First-principles data

compound  space group  case  functional  result
Rb₂NaMnF₆  -  (100) film, approximately 12 Å thick, with Cl on the outermost F sites  r²SCAN  magnetic moment per atom 0.40 μB per atom
Ti₄Au₄Al₃Tl  P4̄3m, No. 215  -  r²SCAN  K0 126 GPa
Mg₂SeI₂  -  Te_Se in a sheet, 1 out of 7  r²SCAN  ΔE_sub 0.94 eV
CsSrBi  P4/nmm  -  SCAN+rVV10  calculated energy band gap 1.03 eV